We ran transition-state theory on r²SCAN+rVV10 on the reaction SiH2Cl* + H* → SiH2* + HCl(g) (elimination from an adsorbed fragment; the group's Cl leaves with the other site's H, and its Si atom bonds to that site) at two neighbouring top atoms (C-SiH2Cl and C-H) on otherwise H-passivated 4H-SiC (000-1) surface (simulation box cross-sectional area: 0.98 nm2) (remark: not checked against measurements) and found that its log₁₀[k(1100 °C)/s⁻¹] for the barrier-crossing step is 2.7, its log₁₀[k(1350 °C)/s⁻¹] for the barrier-crossing step is 4.3 and its log₁₀[k(1600 °C)/s⁻¹] for the barrier-crossing step is 5.5.
When an Ag-on-Mo substitution ($\mathrm{Ag_{Mo}}$) in Mo$_2$N (No. 141) is calculated with PBEsol on r²SCAN geometries (remark: not checked against measurements; the host's order may not be its lowest; the perfect host can distort, which makes this less sure; may not be converged with the cell's size), the Ag impurity formation energy, referenced to bulk Ag and bulk Mo is 1.66 eV.
We ran transition-state theory on HSE06-D3(BJ)//r²SCAN+rVV10 on MoF6 adsorbed on amorphous WO3 with 4.1 OH per nm² (a model of tungsten's native oxide) (1.46 nm² cell) (remark: not checked against measurements; one patch of a glass that a learned potential made) and found that its Arrhenius desorption activation energy of the intact molecule at 250 °C is 0.33 eV, its common logarithm of k$_{des}$ in s⁻¹ for the molecularly adsorbed species leaving intact at 150 °C is 11.3, its common logarithm of k$_{des}$ in s⁻¹ for the molecularly adsorbed species leaving intact at 250 °C is 12.1, its common logarithm of k$_{des}$ in s⁻¹ for the molecularly adsorbed species leaving intact at 350 °C is 12.6 and its common logarithm of k$_{des}$ in s⁻¹ for the molecularly adsorbed species leaving intact at 450 °C is 12.9.
When H2 adsorbed on amorphous Si3N4 with 4.3 NH2 and 4.3 NH per nm², carrying the product of Ru(tmm)(CO)3 → Ru(tmm)(CO)2* + CO (1.16 nm² cell, gas at 10 Pa) is calculated with transition-state theory on ωB97M-V//r²SCAN+rVV10 (remark: not checked against measurements; one patch of a glass that a learned potential made; the slab has a lower form), the base-10 logarithm of the equilibrium fractional coverage of the intact adsorbate at 250 °C, without reactions is -7.7.
We ran PBEsol on the Ta vacancy defect on the CuAl$_2$-type Ta$_2$Si(110) surface terminated by both Si and Ta atoms (lowest-energy termination, no surface reconstruction) (remark: not checked against measurements; this ideal face wouldn't be stable in equilibrium) and found that its E$_f$,eff (300 °C, stoichiometric bulk reference) is 0.17 eV.
We ran r²SCAN + T-matrix and Boltzmann transport on a Sb-on-In substitution ($\mathrm{Sb_{In}}$) in InAs (q = +2, defect density 1×10²⁰ cm⁻³, without phonon-carrier scattering) (remark: this method missed its lab check on dopants that give free carriers; the defect's scattering is probably a little low; the host's gap nearly or wholly closes in this functional) and found that its phonon heat conductivity at a temperature of 200 K is 29.6 W/mK, its phonon heat conductivity at a temperature of 400 K is 14.2 W/mK and its phonon heat conductivity at a temperature of 600 K is 8.91 W/mK.
When gaseous GeH2(NMe2)2 is calculated with PBE0-D3(BJ), the d_Ge-H (central atom-ligand bond) is 1.539 Å, the d_Ge-N (central atom-ligand bond) is 1.826 Å, the IAO atomic charge at the Ge center is 0.89 e and the QTAIM atomic charge q(Ge) at the central atom is 1.81 e.
We ran LC-ωPBE-D3(BJ)/SMD//B3LYP-D4 on the aqueous cleavage of the Si-C bond of SiF3-CH3 (a cluster model of a low-k organosilicate) by OH⁻ (1 further explicit water, etchant at 1 mol/L, associative path) (remark: this method missed its lab check; the change with temperature is unreliable; with so few waters the separated reactants lie too high, so the etchant seems too reactive) and found that its log₁₀(k$_{TST}$/s⁻¹) per bond (80 °C, [etchant] = 1 M) is -8.8.